Formula & Symmetry & Method & Result \\
\hline
C17H14Cl2O3 & P-1 & r2SCAN+rVV10 & ⟨V$_{Bader}$⟩(C) 9.6 Å^3; ⟨V$_{Bader}$⟩(H) 6.0 Å^3; ⟨V$_{Bader}$⟩(O) 15.4 Å^3; ⟨V$_{Bader}$⟩(Cl) 30.0 Å^3 \\
TaF$_5$ & Cc, no. 9 & r2SCAN+rVV10 & m$_h$* normal to the bc plane 18 m_e; m$_h$* along b 19 m_e; hole effective mass along [001] 31 m_e \\
MgThUO$_6$ & P$\bar{3}$1c, no. 163 & r2SCAN & ⟨V$_{Bader}$⟩(Mg) 4.7 Å^3; ⟨V$_{Bader}$⟩(Th) 18.6 Å^3; ⟨V$_{Bader}$⟩(U) 14.1 Å^3; ⟨V$_{Bader}$⟩(O) 15.1 Å^3 \\
HoGa$_2$ & P6/mmm, no. 191 & r2SCAN & reflectance at 450 nm 43 %; reflectance at 550 nm 46 %; reflectance at 633 nm 52 %; reflectance at 650 nm 53 % \\
CaCu & Cmcm, no. 63 & r2SCAN & bulk resistivity times mean free path along the axis where the product is largest 20.3 ×10⁻¹⁶ Ω m² \\
Ru$_5$Ga$_6$ & Immm, no. 71 & r2SCAN & reflectance at 450 nm 42 %; reflectance at 550 nm 53 %; reflectance at 633 nm 59 %; reflectance at 650 nm 58 % \\
L21 YAg$_2$In & - & r2SCAN & In 5p orbital occupancy per atom 2.7; normalized first moment of the occupied In 5p projected density of states about E$_F$ -2.45 eV \\
La$_6$PdTe$_5$ & C2/m, no. 12 & r2SCAN+rVV10 & Te 5s orbital occupancy per atom 1.6; normalized first moment of the occupied Te 5s projected density of states about E$_F$ -12.03 eV; Te 5p orbital occupancy per atom 4.4; normalized first moment of the occupied Te 5p projected density of states about E$_F$ -3.78 eV \\